{"formula": "alpha-GeTe", "sg": "R3m, No. 160", "case": "Crᵢ defect, dopant-favourable growth limit, μ_Cr − μ_Cr(elemental) = -1.27 eV", "xc": "r2SCAN+rVV10 with HSE06 band edges", "remark": "a lower state may be missing; the defect may not keep this charge in a larger cell; not checked against measurements", "formation energy with Fermi level at valence band top (charge +4) [eV]": 2.72, "formation energy with Fermi level at valence band top (charge +3) [eV]": 2.21}
{"formula": "rhombohedral MoS₂", "case": "La_{Mo} defect, each chemical potential set to the energy per atom of the pure element", "xc": "DFT-HSE06", "remark": "a lower state may be missing; a hybrid suits this metal reservoir poorly; not checked against measurements", "formation energy with Fermi level at valence band top (charge 0) [eV]": 2.71, "formation energy with Fermi level at valence band top (charge -1) [eV]": 2.82}
{"formula": "Ta3N5", "sg": "Cmcm", "case": "Nb on Ta's site, on the 8f site with 6 N neighbours at a mean 2.09 Å, with chemical potentials relative to the elements of -1.68 eV for Nb and -1.68 eV for Ta", "xc": "r2SCAN with HSE06 band edges", "remark": "the defect may not keep this charge in a larger cell; not checked against measurements", "formation energy with Fermi level at valence band top (charge -1) [eV]": 3.21, "formation energy with Fermi level at valence band top (charge -2) [eV]": 5.97}
{"formula": "sinoite (Si₂ON₂)", "case": "Nb_{Si} defect, under the most favourable growth conditions for the dopant, Δμ_Nb = -1.63 eV and Δμ_Si = -1.69 eV relative to the elemental phases", "xc": "r2SCAN with HSE06 band edges", "remark": "not checked against measurements", "formation energy with Fermi level at valence band top (charge +1) [eV]": -0.46, "formation energy with Fermi level at valence band top (charge 0) [eV]": 2.85, "formation energy with Fermi level at valence band top (charge -1) [eV]": 7.67, "formation energy with Fermi level at valence band top (charge -2) [eV]": 13.16, "formation energy with Fermi level in mid gap [eV]": 2.85}
{"formula": "zinc-blende CdS", "sg": "F4̄3m, No. 216", "case": "Asᵢ defect, dopant-favourable growth limit, μ_As − μ_As(elemental) = 0 eV", "xc": "r2SCAN with HSE06 band edges", "remark": "a lower state may be missing; not checked against measurements", "formation energy with Fermi level at valence band top (charge +2) [eV]": 0.75, "formation energy with Fermi level at valence band top (charge +1) [eV]": 1.51, "formation energy with Fermi level at valence band top (charge 0) [eV]": 3.00, "formation energy with Fermi level in mid gap [eV]": 2.57}
{"formula": "ordered In₀.₁₂₅Al₀.₈₇₅N", "sg": "Cm, No. 8", "case": "Na_{Al} defect, ordered alloy, substitution at a 2a site surrounded by 4 nitrogen atoms on average 1.91 Å away, with sodium and aluminum chemical potentials of -0.84 and -3.06 eV referenced to the pure elements", "xc": "r2SCAN with HSE06 band edges + a polaron self-interaction correction", "remark": "not converged with the cell's size; not checked against measurements", "formation energy with Fermi level at valence band top (charge -1) [eV]": 5.93}
{"formula": "ordered Ge₀.₂₅Si₀.₇₅", "sg": "P4̄m2, No. 115", "case": "Y_{Ge} defect, alloy with ordered site occupancies, growth conditions best suited to forming the defect, μ_Y − μ_Y(elemental) = -2.07 eV, μ_Ge − μ_Ge(elemental) = 0 eV", "xc": "r2SCAN with HSE06 band edges", "remark": "not converged with the cell's size; not checked against measurements", "formation energy with Fermi level at valence band top (charge 0) [eV]": 4.69, "formation energy with Fermi level at valence band top (charge -1) [eV]": 4.83, "formation energy with Fermi level at valence band top (charge -2) [eV]": 6.30, "formation energy with Fermi level in mid gap [eV]": 4.37}
{"formula": "wurtzite ZnO", "case": "Moᵢ defect, dopant-favourable growth limit, μ_Mo − μ_Mo(elemental) = -0.07 eV", "xc": "r2SCAN with HSE06 band edges", "remark": "a lower state may be missing; an unsure finite-size correction; not checked against measurements", "formation energy with Fermi level at valence band top (charge +3) [eV]": -1.75}
{"formula": "B₄C", "sg": "Cm, No. 8", "case": "Znᵢ defect, dopant-favourable growth limit, μ_Zn − μ_Zn(elemental) = 0 eV", "xc": "r2SCAN with HSE06 band edges", "remark": "a lower state may be missing; an unsure finite-size correction; not checked against measurements", "formation energy with Fermi level at valence band top (charge -3) [eV]": 16.80}
{"formula": "B-Ta₂O₅", "case": "P_{O} defect, Wyckoff position 8f, coordinated by 2 Ta at 1.92 Å on average, all Δμ = 0", "xc": "DFT-HSE06", "remark": "not checked against measurements", "formation energy with Fermi level at valence band top (charge +5) [eV]": -10.64}
{"formula": "wurtzite GaN", "case": "Ru_{Ga} defect, under the most favourable growth conditions for the dopant, Δμ_Ru = -0.79 eV and Δμ_Ga = -0.27 eV relative to the elemental phases", "xc": "r2SCAN with HSE06 band edges + a polaron self-interaction correction", "remark": "not checked against measurements", "formation energy with Fermi level at valence band top (charge 0) [eV]": 5.09}
{"formula": "monoclinic HfO₂", "case": "Al_{Hf} defect, under the most favourable growth conditions for the dopant, Δμ_Al = -6.62 eV and Δμ_Hf = -9.21 eV relative to the elemental phases", "xc": "r2SCAN with HSE06 band edges + a polaron self-interaction correction", "remark": "not checked against measurements", "formation energy with Fermi level at valence band top (charge 0) [eV]": 2.62}
{"formula": "wurtzite AlN", "sg": "P6₃mc, No. 186", "case": "Taᵢ defect, dopant-favourable growth limit, μ_Ta − μ_Ta(elemental) = -0.18 eV", "xc": "r2SCAN with HSE06 band edges", "remark": "a lower state may be missing; the guest may have taken a host atom's site; an unsure finite-size correction; not checked against measurements", "formation energy with Fermi level at valence band top (charge +4) [eV]": -0.32}
{"formula": "Al₇BN₈", "sg": "Cm, No. 8", "case": "As_{Al} defect, ordered alloy, Wyckoff position 4b coordinated by 4 N atoms at 1.90 Å on average, in the growth limit that minimizes the defect formation energy, with As and Al chemical potentials of 0 and -2.23 eV referenced to the pure elements", "xc": "r2SCAN with HSE06 band edges", "remark": "the host itself is unstable; the chemical potentials are unsure; not checked against measurements", "formation energy with Fermi level at valence band top (charge +2) [eV]": -2.62, "formation energy with Fermi level at valence band top (charge +1) [eV]": 0.84, "formation energy with Fermi level at valence band top (charge 0) [eV]": 3.72, "formation energy with Fermi level at valence band top (charge -1) [eV]": 8.14, "formation energy with Fermi level at valence band top (charge -2) [eV]": 12.32, "formation energy with Fermi level in mid gap [eV]": 2.47}
{"formula": "cubic Sc₂O₃", "sg": "Ia3̄, No. 206", "case": "B_{Sc} defect, Wyckoff position 24d, 6-fold coordinated by O, mean distance 2.12 Å, chemical potentials at the lowest formation energy: Δμ(B) = -0.15 eV, Δμ(Sc) = -3.1 eV (referenced to the elements)", "xc": "r2SCAN with HSE06 band edges", "remark": "not checked against measurements", "formation energy with Fermi level at valence band top (charge +4) [eV]": -0.74, "formation energy with Fermi level at valence band top (charge +3) [eV]": -0.21, "formation energy with Fermi level at valence band top (charge +2) [eV]": 0.44, "formation energy with Fermi level at valence band top (charge 0) [eV]": 2.25, "formation energy with Fermi level at valence band top (charge -1) [eV]": 7.66, "formation energy with Fermi level at valence band top (charge -2) [eV]": 12.23}
{"formula": "polar orthorhombic ZrO₂", "case": "Liᵢ defect, dopant-favourable growth limit, μ_Li − μ_Li(elemental) = -0.6 eV", "xc": "r2SCAN with HSE06 band edges + a polaron self-interaction correction", "remark": "a lower state may be missing; not checked against measurements", "formation energy with Fermi level at valence band top (charge 0) [eV]": 1.97}
{"formula": "YAl3N4", "sg": "Cm", "case": "La on Al's site, an ordered alloy, on the 2a site with 4 N neighbours at a mean 1.96 Å, in the growth that favours it most, with chemical potentials relative to the elements of -2.05 eV for La and -2.23 eV for Al", "xc": "r2SCAN with HSE06 band edges", "remark": "the host itself is unstable; the chemical potentials are unsure; not converged with the cell's size; not checked against measurements", "formation energy with Fermi level at valence band top (charge 0) [eV]": 0.40, "formation energy with Fermi level at valence band top (charge -1) [eV]": 4.43, "formation energy with Fermi level at valence band top (charge -2) [eV]": 8.69, "formation energy with Fermi level at valence band top (charge -3) [eV]": 11.85, "formation energy with Fermi level at valence band top (charge -4) [eV]": 16.12, "formation energy with Fermi level in mid gap [eV]": 0.40}
{"formula": "MgAl2O4 spinel", "sg": "Fd-3m", "case": "B on Al's site, in the growth that favours it most, with chemical potentials relative to the elements of -5.1 eV for B and -6.71 eV for Al", "xc": "r2SCAN with HSE06 band edges", "remark": "not checked against measurements", "formation energy with Fermi level at valence band top (charge 0) [eV]": 2.89, "formation energy with Fermi level at valence band top (charge -1) [eV]": 9.79, "formation energy with Fermi level at valence band top (charge -2) [eV]": 16.65, "formation energy with Fermi level in mid gap [eV]": 2.89}
{"formula": "CaF2", "sg": "Fm-3m", "case": "H on F's site, in the growth that favours it most, with chemical potentials relative to the elements of -1 eV for H and -6.36 eV for F", "xc": "r2SCAN with HSE06 band edges", "remark": "not checked against measurements", "formation energy with Fermi level at valence band top (charge +2) [eV]": -8.73, "formation energy with Fermi level at valence band top (charge +1) [eV]": -3.40, "formation energy with Fermi level at valence band top (charge 0) [eV]": 0.06, "formation energy with Fermi level at valence band top (charge -1) [eV]": 9.51, "formation energy with Fermi level at valence band top (charge -2) [eV]": 18.92, "formation energy with Fermi level in mid gap [eV]": 0.06}
{"formula": "rutile MgF₂", "case": "Mo_{Mg} defect, each chemical potential set to the energy per atom of the pure element", "xc": "DFT-HSE06", "remark": "a hybrid suits this metal reservoir poorly; not checked against measurements", "formation energy with Fermi level at valence band top (charge -2) [eV]": 25.69}
{"formula": "4H-SiC", "sg": "P6₃mc, No. 186", "case": "La_{C} defect, Wyckoff 2b site with 4 Si neighbours, mean distance 1.88 Å, under the most favourable growth conditions, Δμ_La = -1.03 eV and Δμ_C = -0.01 eV relative to the elemental phases", "xc": "r2SCAN with HSE06 band edges", "remark": "not converged with the cell's size; the defect may not keep this charge in a larger cell; an unsure finite-size correction; not checked against measurements", "formation energy with Fermi level at valence band top (charge +6) [eV]": 8.05}
{"formula": "rutile TiO₂", "sg": "P4₂/mnm, No. 136", "case": "As_{O} defect, under the most favourable growth conditions for the dopant, Δμ_As = 0 eV and Δμ_O = -3.71 eV relative to the elemental phases", "xc": "r2SCAN with HSE06 band edges", "remark": "not checked against measurements", "formation energy with Fermi level at valence band top (charge +1) [eV]": 1.17, "formation energy with Fermi level at valence band top (charge 0) [eV]": 4.24, "formation energy with Fermi level at valence band top (charge -1) [eV]": 6.71}
{"formula": "BN", "sg": "F4̄3m, No. 216", "case": "As_{B} defect, under the most favourable growth conditions for the dopant, Δμ_As = 0 eV and Δμ_B = -1.6 eV relative to the elemental phases", "xc": "r2SCAN with HSE06 band edges", "remark": "not checked against measurements", "formation energy with Fermi level at valence band top (charge +1) [eV]": 6.44, "formation energy with Fermi level at valence band top (charge 0) [eV]": 10.87}
{"formula": "ordered Hf₀.₅Zr₀.₅O₂", "sg": "Cmmm, No. 65", "case": "B_{Zr} defect, μ_B = 0 eV and μ_Zr = 0 eV, referenced to the elements", "xc": "r2SCAN with HSE06 band edges + a polaron self-interaction correction", "remark": "not checked against measurements", "formation energy with Fermi level at valence band top (charge 0) [eV]": 7.62}